Computed values

The hop of a single Co impurity into an adjacent Ta vacancy in cubic Ta (elemental tantalum) (space group Im-3m, no. 229) (d = 2.86 Å, Δ(x, y, z) = (0.5, 0.5, 0.5) in fractional coordinates) was studied in RPBE (remark: not checked against measurements), where its migration energy E_m equals 0.93 eV.

The hop of a single V impurity into an adjacent Nb vacancy in cubic Nb (columbium) (space group Im-3m, no. 229) (d = 2.86 Å, Δ(x, y, z) = (0.5, 0.5, 0.5) in fractional coordinates) was studied in DFT-PBEsol (remark: not checked against measurements; not relaxed in its magnetic state), where its migration energy E_m equals 0.76 eV.

The hop of a single Cu impurity into an adjacent Ru vacancy in hexagonal Ru (elemental ruthenium) (space group P63/mmc, no. 194) (d = 2.64 Å, Δ(x, y, z) = (0.33, 0.67, 0.5) in fractional coordinates) was studied in DFT-PBEsol (remark: not checked against measurements), where its migration energy E_m equals 1.33 eV.

Within DFT-PBEsol, a single Si self-diffusion hop by the vacancy mechanism in orthorhombic TiSi (titanium monosilicide) (space group Pnma, no. 62) (d = 3.42 Å, Δ(x, y, z) = (0.5, 0, -0.21) in fractional coordinates) (remark: not checked against measurements) is found to have a migration energy E_m of 2.76 eV.

Within DFT-PBEsol, a single Lu self-diffusion hop by the vacancy mechanism in orthorhombic LuSi (lutetium monosilicide) (space group Cmcm, no. 63) (d = 3.58 Å, Δ(x, y, z) = (-0.5, 0.22, -0.5) in fractional coordinates) (remark: not checked against measurements) is found to have a migration energy E_m of 2.27 eV.

Within RPBE, the hop of a single In impurity into an adjacent Al vacancy in cubic Al (aluminium) (space group Fm-3m, no. 225) (d = 2.83 Å, Δ(x, y, z) = (0, 0.5, 0.5) in fractional coordinates) (remark: not checked against measurements) is found to have a migration energy E_m of 0.24 eV.

A single Mo self-diffusion hop by the vacancy mechanism in cubic Mo3Al (space group Pm-3n, no. 223) (d = 2.47 Å, Δ(x, y, z) = (0.5, 0, 0) in fractional coordinates) was studied in RPBE (remark: not checked against measurements), where its migration energy E_m equals 1.42 eV.

A single Cu self-diffusion hop by the vacancy mechanism in tetragonal CuAl2 (copper dialuminide) (space group I4/mcm, no. 140) (d = 2.4 Å, Δ(x, y, z) = (0, 0, -0.5) in fractional coordinates) was studied in RPBE (remark: not checked against measurements), where its migration energy E_m equals 0.68 eV.

A single Al self-diffusion hop by the vacancy mechanism in trigonal Pt2Al3 (space group P-3m1, no. 164) (diffusion step of 2.87 Å between crystallographically equivalent Al sites, Wyckoff position 2d, displacement 0.33, 0.67, -0.29 in lattice coordinates) was studied in DFT-PBEsol (remark: not checked against measurements), where its migration energy E_m equals 0.75 eV.

A single Al self-diffusion hop by the vacancy mechanism in monoclinic CuAl (space group C2/m, no. 12) (migration path starting at Al on 2d and ending at Al on 4i, where the closest neighbor is Cu, 2.50 Å away, path vector -0.12a + 0b + -0.5c with β = 125°, length 2.88 Å) was studied in RPBE (remark: not checked against measurements), where its migration energy E_m equals 0.09 eV and its saddle-point energy relative to the final state of the forward jump equals 0.62 eV.

A single Si self-diffusion hop by the vacancy mechanism in orthorhombic HfSi2 (hafnium disilicide) (space group Cmcm, no. 63) (Si(4c) → Si(4c) jump between equivalent sites, d = 2.39 Å, fractional displacement (0, -0.11, -0.5), site with nearest neighbor Si at 2.39 Å) was studied in DFT (r2SCAN) (remark: not checked against measurements), where its migration energy E_m equals 0.34 eV.

Within RPBE, a single Si self-diffusion hop by the vacancy mechanism in orthorhombic TiSi2 (titanium disilicide) (space group Fddd, no. 70) (jump length 2.52 Å, fractional displacement (0.25, 0.07, 0.25), axes set so that a < b < c) (remark: not checked against measurements) is found to have a migration energy E_m of 0.67 eV.